Computed values

In2Zn3Ge3N8 (space group No. 35), neutral Zn on the Ge site (site 1 of 2), 32 atoms per supercell, pure elements as reference by HSE06 (remark: doubtful: it includes the strain energy of another functional's geometry) → formation energy 1.03 eV
Sn2HfGeO8 (space group No. 8), neutral vacant O site (site 7 of 8), 36 atoms per supercell, pure elements as reference by HSE06 → formation energy 4.22 eV
ZrTa2WC4 (space group I-4m2), neutral W vacancy, 32-atom cell, from the pure elements by vdW-DF-cx (remark: doubtful: it includes the strain energy of another functional's geometry) → formation energy 3.00 eV
InSrBa2O (space group No. 123), neutral vacant In site, 40 atoms per supercell, pure elements as reference by r2SCAN+SOC (remark: doubtful) → formation energy 1.84 eV
SnGe14C (space group P3m1), neutral C interstitial, 48-atom cell, from the pure elements by BEEF-vdW (remark: doubtful: it includes the strain energy of another functional's geometry) → formation energy 0.16 eV
NbIrCu4 (space group F-43m), neutral Ir vacancy, 24-atom cell, from the pure elements by MACE-MPA-0 (machine-learned potential) → formation energy 2.97 eV
VNbO5 (space group No. 129), neutral vanadium self-interstitial, 28 atoms per supercell, pure elements as reference by r2SCAN → formation energy -1.44 eV
ordered Ta0.6Nb0.4N (space group No. 187), neutral N self-interstitial, 40 atoms per supercell, pure elements as reference by r2SCAN+SOC → formation energy 4.54 eV
Cu3Ag2Co3 (space group No. 8), neutral vacant Co site (next to 5 Ag, 2 Co and 5 Cu), 24 atoms per supercell, pure elements as reference by MACE-MPA-0 (machine-learned potential) → formation energy -0.04 eV
Ta4Sr3O12 (space group No. 204), neutral N interstitial, 38 atoms per supercell, pure elements as reference by LDA (remark: doubtful: it includes the strain energy of another functional's geometry) → formation energy 1.33 eV
ordered Si0.5Ge0.3Sn0.2 (space group No. 8), neutral vacant Sn site (next to 4 Ge), 30 atoms per supercell, pure elements as reference by PET-OMat-S (machine-learned potential) → formation energy 2.07 eV
VMnSe3 (space group No. 6), neutral vacant Se site (next to 3 Mn and 1 V), 30 atoms per supercell, pure elements as reference by mBEEF (remark: doubtful: it includes the strain energy of another functional's geometry) → formation energy 1.07 eV